Calculated properties

We ran r2SCAN on r2SCAN+rVV10 geometries on the reaction La-O + HF → La-F + H-O of one molecule with one La-O bond in glassy La₂O₃ (site-averaged over 3 representative bonds) (remark: the same calculation in r2SCAN+rVV10 missed its lab check on reaction energies; a learned potential made the glass; the search is unsure in glasses with a metal; at some sites the attacked bond doesn't fully break) and found that its ΔrE relative to the infinitely separated molecule and glass, negative if exoergic is -1.37 eV.

We ran r2SCAN+rVV10 on the etch step (*Si)2(*SiCl)SiCl → (*Si)2SiCl2 + *Si (Cl moving from its neighbour; once the site has reacted with 1 Cl2) on adsorbate-free Si(100)-p(2×2), buckled dimers (periodic surface cell, 1.18 nm² in area) (remark: not checked against measurements; the product is barely a minimum) and found that its reaction energy is 1.83 eV.